First-principles data

formula; space group; case; theory; volume per atom [Å³/atom]
Zn2Pd3Pt3; Pmmm; -; HSE06; 15
Fe3CoPdMn; P3m1; -; HSE06; 14
In3Sn5; Pmmm; -; r²SCAN; 27
scheelite-type BaWO4; I41/a; -; HSE06; 17
Pb4SnSe5; R-3m; 3 GPa; PBEsol; 27
CsRhS2; R3m; -; MACE-MPA-0 (machine-learned potential); 24
Zr2WTi2C5; R-3m; -; HSE12s; 11
KMgSbBr2Cl4; C2; -; HSE06; 32
CF4; C2/c; 8 GPa; r2SCAN+D3(BJ); 9
Li2UTe3; C2/m; -; SevenNet-0 (machine-learned potential); 28
Sn5Pb3Si2; Imm2; biaxially strained by -3% in the (010) plane; SCAN; 32
SrAuGe2; Cmcm; biaxially strained by +2% in the (001) plane; MACE-MPA-0 (machine-learned potential); 24
AgAu5P; P4/mmm; -; r²SCAN; 18
Hf4ZrN4; I4/m; -; r2SCAN+SOC; 13
CaBF5; Pmn2_1; -; r²SCAN; 11
Ga4Al3SbAs6; R3m; -; r²SCAN; 24